Simulation summary

crystal; functional; remark; valence band step from the substrate to the film [eV]; conduction band step from the substrate to the film [eV]
CuInS2 (103) [I-42d]/CuAlS2 (103) [I-42d] stack; r2SCAN+rVV10; not checked against measurements; 0.23; -1.67
R-3m Ba3Nb2O8(01-12) on P-3m1 Pr2O2S(01-11); r2SCAN+rVV10 with HSE06 band edges; 4f levels left out; -1.98; 0.33
Ca2GeO4 (100) [Pnma]/RbPrSe2 (10-11) [R-3m] stack; r2SCAN+rVV10 with HSE06 band edges; 4f levels left out; -2.21; 0.73
InGaP2 (100) [P-4m2] [zincblende (110)]/SiSe2 (010) [Ibam] stack; r2SCAN+rVV10 with HSE06 band edges; -; 1.07; 0.19